Simulation summary

Formula  Case  Method  Remark  Result
Si dangling bond (backed by two O and one Si) with Sb in place of the Si near the interface of SiO2 on Si(110)  in the amorphous SiO2, 1.4 Å away from interface 1  r2SCAN  one site in one model; not checked against measurements  passivation reaction energy (negative if exothermic) exchanging atoms with rhombohedral Sb and Si (Fermi level at mid-gap of Si) 1.13 eV
antimony replacing a dangling-bond silicon atom back-bonded to three oxygen atoms close to the interface of SiO2 with the polar surfaces of 4H-SiC  4.6 Å deep in amorphous SiO2 measured from interface 1, SiO2 on the (0001) Si face of 4H-SiC  HISS  one site in one model; not checked against measurements  passivation reaction energy (negative if exothermic) exchanging atoms with rhombohedral Sb and Si (Fermi level at mid-gap of 4H-SiC) 2.06 eV